Calculated properties

surface reaction MoO$_{2}$Cl$_{2}$_ads → MoO$_{2}$Cl_ads + Cl_ads on Mo(110) with 3.6 × 10¹⁴ cm⁻² of preadsorbed C$_{2}$H$_{5}$, slab area 1.12 × 10⁻¹⁴ cm² per cell by harmonic transition-state theory on optB88-vdW//rev-vdW-DF2 (remark: the same calculation in rev-vdW-DF2 missed its lab check on clean surfaces' barriers; the layer rearranges into a higher form than its reference, and a lower one may exist; it may split as it lands; no saddle, and the path may rise further; may be too fast, as any rise to the separated fragments isn't counted) -> 200 °C forward rate constant, log10(k/s⁻¹) 10.0, 300 °C forward rate constant, log10(k/s⁻¹) 10.5, 400 °C forward rate constant, log10(k/s⁻¹) 10.9
the reaction RuCl2* + H* → RuCl* + HCl* on Al/Ru-terminated RuAl(110) by harmonic transition-state theory on r2SCAN+rVV10//rev-vdW-DF2 (remark: the same calculation in rev-vdW-DF2 missed its lab check on barriers; the barrier may be too low, as DFT didn't follow the whole path; the saddle is mainly another motion than the bond's breaking; the slab's lower magnetic state isn't used) -> common logarithm of the rate constant of the forward reaction in s⁻¹ per site, at 200 °C and unit coverages -9.7, common logarithm of the rate constant of the forward reaction in s⁻¹ per site, at 300 °C and unit coverages -5.4, common logarithm of the rate constant of the forward reaction in s⁻¹ per site, at 400 °C and unit coverages -2.5, common logarithm of the rate constant of the back reaction in s⁻¹ per site, at 300 °C and unit coverages 7.4
SiHF$_{2}$* → SiF$_{2}$* + H* on Si/Ti-terminated Ti$_{5}$Si$_{3}$(0001) by harmonic transition-state theory on rev-vdW-DF2 (remark: this method missed its lab check on barriers; the program warned about an electronic state) -> 200 °C forward rate constant, log10(k/s⁻¹) 9.8, 300 °C forward rate constant, log10(k/s⁻¹) 10.3, 400 °C forward rate constant, log10(k/s⁻¹) 10.7, common logarithm of the rate constant of the back reaction in s⁻¹ per site, at 300 °C and unit coverages 3.4
the reaction Rh(C2H4)2(acac)* + O* → Rh(CH3C(O)CHC(CH2)O)(C2H4)2* + OH* on Rh(211) precovered with 7.9 O per nm², 1.78 nm² cell, acac: acetylacetonate by harmonic transition-state theory on r2SCAN+rVV10//rev-vdW-DF2 (remark: the same calculation in rev-vdW-DF2 missed its lab check on clean surfaces' barriers; the surface itself rearranges; the layer rearranges into a higher form than its reference, and a lower one may exist; the barrier may be too high, as the path starts above the reactants' lowest state; the slab's lower magnetic state isn't used; may be too fast, as any rise to the separated fragments isn't counted) -> common logarithm of the rate constant of the forward reaction in s⁻¹ per site, at 200 °C and unit coverages 2.6, common logarithm of the rate constant of the forward reaction in s⁻¹ per site, at 300 °C and unit coverages 4.2, common logarithm of the rate constant of the forward reaction in s⁻¹ per site, at 400 °C and unit coverages 5.3
reaction Pt(CH3)2(CO)2* → Pt(CH3)(CO)2* + CH3* on Si-terminated PtSi(011) (axes b < a < c) precovered with 17.7 Pt per nm², slab area 1.58 × 10⁻¹⁴ cm² per cell by harmonic transition-state theory on optB88-vdW//rev-vdW-DF2 (remark: the same calculation in rev-vdW-DF2 missed its lab check on clean surfaces' barriers; an adsorbed state may be short-lived; it may split as it lands; may be too fast, as any rise to the separated fragments isn't counted) -> 200 °C forward rate constant, log10(k/s⁻¹) 8.1, 300 °C forward rate constant, log10(k/s⁻¹) 8.9, 400 °C forward rate constant, log10(k/s⁻¹) 9.5
the reaction AlCpCl2* → AlCl2* + (Cp)* on Al/Ir-terminated IrAl(110) by harmonic transition-state theory on r2SCAN+rVV10//rev-vdW-DF2 (remark: the same calculation in rev-vdW-DF2 missed its lab check on barriers; an adsorbate's ring lies on the surface, and has nearly left its metal) -> 200 °C forward rate constant, log10(k/s⁻¹) 3.6, 300 °C forward rate constant, log10(k/s⁻¹) 5.6, 400 °C forward rate constant, log10(k/s⁻¹) 6.9
the reaction CH3CH* → CH2CH* + H* on Al/Cu-terminated η2-CuAl(001) (axes b < c < a) by harmonic transition-state theory on optB88-vdW//rev-vdW-DF2 (remark: the same calculation in rev-vdW-DF2 missed its lab check on barriers) -> 200 °C forward rate constant, log10(k/s⁻¹) 2.0, 300 °C forward rate constant, log10(k/s⁻¹) 3.9, 400 °C forward rate constant, log10(k/s⁻¹) 5.3, common logarithm of the rate constant of the back reaction in s⁻¹ per site, at 300 °C and unit coverages 6.1
reaction Al(N(CH3)2)3* → Al(N(CH3)2)2* + N(CH3)2* on Al-terminated θ-CuAl2(001) precovered with 2.2 dmap per nm², 1.83 nm² cell, dmap: 1-dimethylamino-2-propoxide by harmonic transition-state theory on rev-vdW-DF2 (remark: this method missed its lab check on clean surfaces' barriers; the layer rearranges into a higher form than its reference, and a lower one may exist; the surface itself rearranges; may be too fast, as any rise to the separated fragments isn't counted) -> 200 °C forward rate constant, log10(k/s⁻¹) 2.1, 300 °C forward rate constant, log10(k/s⁻¹) 3.9, 400 °C forward rate constant, log10(k/s⁻¹) 5.3
reaction Hf(N(CH3)2)3Cp(NH)* → Hf(N(CH3)2)3(Cp)* + NH* on Hf/N-terminated HfN(100) by harmonic transition-state theory on optB88-vdW//rev-vdW-DF2 (remark: the same calculation in rev-vdW-DF2 missed its lab check on barriers; a much lower path may exist) -> 200 °C forward rate constant, log10(k/s⁻¹) -21.0, 300 °C forward rate constant, log10(k/s⁻¹) -15.0, 400 °C forward rate constant, log10(k/s⁻¹) -10.8, common logarithm of the rate constant of the back reaction in s⁻¹ per site, at 300 °C and unit coverages 1.8
reaction Ta(N(CH3)2)4(NH)* + H* → Ta(N(CH3)2)3(NH)* + HN(CH3)2* on N-terminated ε-TaN(10-11) by harmonic transition-state theory on r2SCAN+rVV10//rev-vdW-DF2 (remark: the same calculation in rev-vdW-DF2 missed its lab check on barriers) -> common logarithm of the rate constant of the forward reaction in s⁻¹ per site, at 200 °C and unit coverages -12.5, common logarithm of the rate constant of the forward reaction in s⁻¹ per site, at 300 °C and unit coverages -8.0, common logarithm of the rate constant of the forward reaction in s⁻¹ per site, at 400 °C and unit coverages -4.9, common logarithm of the rate constant of the back reaction in s⁻¹ per site, at 300 °C and unit coverages -18.0
elementary step Mo(NH$_{3}$)(CO)$_{4}$* → Mo(NH$_{2}$)(CO)$_{4}$* + H* on β-Mo$_{2}$N(001) (Mo/N termination) by harmonic transition-state theory on RPBE//rev-vdW-DF2 -> 200 °C forward rate constant, log10(k/s⁻¹) 2.0, 300 °C forward rate constant, log10(k/s⁻¹) 3.8, 400 °C forward rate constant, log10(k/s⁻¹) 5.0
dissociation of adsorbed SiHCl$_{3}$ into adsorbed SiCl$_{3}$ and H on the Br-covered, Si-terminated TaSi$_{2}$(10-12) surface (7.9 Br nm⁻²), slab area 1.53 × 10⁻¹⁴ cm² per cell by harmonic transition-state theory on rev-vdW-DF2 (remark: this method missed its lab check on clean surfaces' barriers; the surface itself rearranges; the layer has a lower arrangement that the search missed; the barrier may be too high, as the path starts above the reactants' lowest state; the layer rearranges into a higher form than its reference, and a lower one may exist; may include a further rebuilding of the surface; may be too fast, as any rise to the separated fragments isn't counted) -> 200 °C forward rate constant, log10(k/s⁻¹) -9.8, 300 °C forward rate constant, log10(k/s⁻¹) -5.9, 400 °C forward rate constant, log10(k/s⁻¹) -3.2
reaction SiH$_{3}$Cl* → SiH$_{2}$Cl* + H* on Si-terminated tetragonal MoSi$_{2}$(112) precovered with 9.7 CO per nm², slab area 1.24 × 10⁻¹⁴ cm² per cell by harmonic transition-state theory on r2SCAN+rVV10//rev-vdW-DF2 (remark: the same calculation in rev-vdW-DF2 missed its lab check on clean surfaces' barriers; the surface itself rearranges; the layer rearranges into a lower form than its reference; an adsorbed state may be short-lived; the layer has a lower arrangement that the search missed; counts from the reactant's rearranged layer; the top may be too high, as its layer is in a higher form than the reactant's; may include a further rebuilding of the surface) -> 200 °C forward rate constant, log10(k/s⁻¹) -12.0, 300 °C forward rate constant, log10(k/s⁻¹) -7.9, 400 °C forward rate constant, log10(k/s⁻¹) -4.9
the reaction SiH2I2* → SiH2I* + I* on Si-terminated C54-TiSi2(111) precovered with 3.7 N(CH3)2 per nm², 1.36 nm² cell by harmonic transition-state theory on RPBE//rev-vdW-DF2 (remark: it may split as it lands; the layer rearranges into a higher form than its reference, and a lower one may exist; the reactant is unbound in this method, so this means little) -> 200 °C forward rate constant, log10(k/s⁻¹) -4.0, 300 °C forward rate constant, log10(k/s⁻¹) -1.1, 400 °C forward rate constant, log10(k/s⁻¹) 0.9
the reaction Rh(CH2CHCH2)(CO)* → Rh(CO)* + CH2CHCH2* on Al/Rh-terminated RhAl(110) precovered with 4.9 AlCl per nm², 1.01 nm² cell by harmonic transition-state theory on optB88-vdW//rev-vdW-DF2 (remark: the same calculation in rev-vdW-DF2 missed its lab check on clean surfaces' barriers; an adsorbed state may be short-lived) -> 200 °C forward rate constant, log10(k/s⁻¹) 8.2, 300 °C forward rate constant, log10(k/s⁻¹) 9.1, 400 °C forward rate constant, log10(k/s⁻¹) 9.7
surface reaction HfF$_{2}$(ads) + H(ads) → HfF(ads) + HF(ads) on Si-terminated HfSi(210) (lattice parameters b < c < a) by harmonic transition-state theory on optB88-vdW//rev-vdW-DF2 (remark: the same calculation in rev-vdW-DF2 missed its lab check on barriers) -> common logarithm of the rate constant of the forward reaction in s⁻¹ per site, at 200 °C and unit coverages -13.7, common logarithm of the rate constant of the forward reaction in s⁻¹ per site, at 300 °C and unit coverages -8.8, common logarithm of the rate constant of the forward reaction in s⁻¹ per site, at 400 °C and unit coverages -5.3, common logarithm of the rate constant of the back reaction in s⁻¹ per site, at 300 °C and unit coverages 11.1
the reaction Ni(cyclo[CCHCHCHCH])(CH2CHCH2)* → Ni(CH2CHCH2)* + cyclo[CCHCHCHCH]* on Ni/Si-terminated NiSi(010) (axes b < a < c) by harmonic transition-state theory on RPBE//rev-vdW-DF2 (remark: an adsorbate's ring lies on the surface, and has nearly left its metal) -> 200 °C forward rate constant, log10(k/s⁻¹) 8.9, 300 °C forward rate constant, log10(k/s⁻¹) 9.6, 400 °C forward rate constant, log10(k/s⁻¹) 10.1
dissociation of adsorbed SiH$_{2}$I$_{2}$ into adsorbed SiH$_{2}$I and I on the Br-covered, Si-terminated Mo$_{3}$Si(110) surface (7.4 Br nm⁻²), slab area 1.35 × 10⁻¹⁴ cm² per cell by harmonic transition-state theory on RPBE//rev-vdW-DF2 (remark: the layer rearranges into a higher form than its reference, and a lower one may exist; the reactant is unbound in this method, so this means little) -> 200 °C forward rate constant, log10(k/s⁻¹) -18.3, 300 °C forward rate constant, log10(k/s⁻¹) -12.9, 400 °C forward rate constant, log10(k/s⁻¹) -9.2
reaction N2H4* → 2 NH2* on Ir(111) precovered with 1.9 hfac per nm², 1.61 nm² cell, hfac: hexafluoroacetylacetonate by harmonic transition-state theory on optB88-vdW//rev-vdW-DF2 (remark: the same calculation in rev-vdW-DF2 missed its lab check on clean surfaces' barriers; the barrier may be too low, as DFT didn't follow the whole path) -> 200 °C forward rate constant, log10(k/s⁻¹) 9.5, 300 °C forward rate constant, log10(k/s⁻¹) 10.2, 400 °C forward rate constant, log10(k/s⁻¹) 10.7
reaction Al(N(CH3)2)(iPr-amd)* → Al(N(CH3)2)* + iPr-amd* on Al-terminated NiAl(100), iPr-amd: N,N'-diisopropylacetamidinate by harmonic transition-state theory on optB88-vdW//rev-vdW-DF2 (remark: the same calculation in rev-vdW-DF2 missed its lab check on barriers) -> 200 °C forward rate constant, log10(k/s⁻¹) 7.4, 300 °C forward rate constant, log10(k/s⁻¹) 8.5, 400 °C forward rate constant, log10(k/s⁻¹) 9.2, common logarithm of the rate constant of the back reaction in s⁻¹ per site, at 300 °C and unit coverages 4.2
HCHO* → CH$_{2}$* + O* on Ru(0001) precovered with 11.8 F/nm², slab area 1.02 × 10⁻¹⁴ cm² per cell by harmonic transition-state theory on RPBE//rev-vdW-DF2 (remark: the barrier may be far too high, as the path may not begin at the reactant's lowest pose) -> 200 °C forward rate constant, log10(k/s⁻¹) -14.2, 300 °C forward rate constant, log10(k/s⁻¹) -9.7, 400 °C forward rate constant, log10(k/s⁻¹) -6.4, common logarithm of the rate constant of the back reaction in s⁻¹ per site, at 300 °C and unit coverages 0.6, log₁₀ of the reaction probability per gas-surface collision at 300 °C, without blocking by the layer -23.2
Al(CH$_{3}$)$_{3}$Cl(a) → Al(CH$_{3}$)$_{3}$(a) + Cl(a) on the W(110) facet by harmonic transition-state theory on r2SCAN+rVV10//rev-vdW-DF2 (remark: the same calculation in rev-vdW-DF2 missed its lab check on barriers; a bond is so stretched that an adsorbate may be little more than its pieces; only an estimate, as no saddle converged; further bonds break past the saddle) -> 200 °C forward rate constant, log10(k/s⁻¹) 10.0, 300 °C forward rate constant, log10(k/s⁻¹) 10.4, 400 °C forward rate constant, log10(k/s⁻¹) 10.7
Al(N(CH$_{3}$)$_{2}$)(EtCp)* → Al(N(CH$_{3}$)$_{2}$)* + (EtCp)* at the Al/Co-terminated CoAl(110) surface by harmonic transition-state theory on optB88-vdW//rev-vdW-DF2 (remark: the same calculation in rev-vdW-DF2 missed its lab check on barriers; an adsorbate's ring lies on the surface, and has nearly left its metal; the program warned about an electronic state) -> 200 °C forward rate constant, log10(k/s⁻¹) 10.8, 300 °C forward rate constant, log10(k/s⁻¹) 11.4, 400 °C forward rate constant, log10(k/s⁻¹) 11.8
dissociation of adsorbed H$_{2}$ into 2 adsorbed H on Al-terminated Al$_{3}$Ta(110) precovered with I at 6.5 atoms/nm², slab area 1.4 × 10⁻¹⁴ cm² per cell by harmonic transition-state theory on rev-vdW-DF2 (remark: this method missed its lab check on clean surfaces' barriers; the layer has a lower arrangement that the search missed; the layer rearranges into a higher form than its reference, and a lower one may exist; the saddle is mainly another motion than the bond's breaking) -> 200 °C forward rate constant, log10(k/s⁻¹) 1.8, 300 °C forward rate constant, log10(k/s⁻¹) 3.3, 400 °C forward rate constant, log10(k/s⁻¹) 4.3, log₁₀ of the reaction probability per gas-surface collision at 300 °C, without blocking by the layer -8.5